First-principles data

CoSrTeO$_5$ (110) (C2/c) (10.4 Å slab) was studied in PBEsol, where its work function Φ equals 3.91 eV.